Simulation summary

W3CoB3 (Cmcm, no. 63)
functional: GGA-PBE
density: 14.70 g/cm³
energy above competing phases: -11 meV/atom
cohesive energy: 7.44 eV/atom
states at Fermi level: 0.41 per eV per atom

MnPtBe (Cmcm, no. 63)
functional: r²SCAN
density: 11.60 g/cm³
energy above competing phases: -8 meV/atom
cohesive energy: 4.88 eV/atom
states at Fermi level: 0.33 per eV per atom

CoCr5S8 (I-4m2)
functional: r²SCAN
density: 3.85 g/cm³
cohesive energy: 4.23 eV/atom

CuCr2Se2SCl (P41)
functional: r²SCAN
density: 4.83 g/cm³
energy above competing phases: 8 meV/atom
cohesive energy: 3.77 eV/atom

diiron nitride (P-1, no. 2)
functional: r²SCAN
density: 6.81 g/cm³
energy above competing phases: 88 meV/atom
cohesive energy: 4.73 eV/atom
states at Fermi level: 0.47 per eV per atom
lab value: Fe2N (phase not stated): density 7.08 g/cm³ (X-ray density)

KH2F2(BF4) (C2)
functional: GGA-PBE
density: 1.93 g/cm³
energy above competing phases: -7 meV/atom
cohesive energy: 4.30 eV/atom

V2(BO3)(CO3) (R32)
functional: r²SCAN
density: 3.92 g/cm³
energy above competing phases: 70 meV/atom
cohesive energy: 6.26 eV/atom
states at Fermi level: 0.26 per eV per atom

Cs2TlBiCl6 (Fm-3m, no. 225)
functional: r²SCAN
density: 3.96 g/cm³
energy above competing phases: 16 meV/atom
cohesive energy: 3.02 eV/atom